Q: What does HSE06@PBE give for Hf3ZrO8 (space group P-4m2)?
A: The calculated direct gap Eg,dir is 6.416 eV.

Task: estimate the PET-OMat-S (machine-learned potential) result for rhombohedral AgLi₃Nd₂ (space group R3̄m) (under uniaxial strain of +2% in the [0001] direction).
Answer: mean atomic volume 23.4 A^3/atom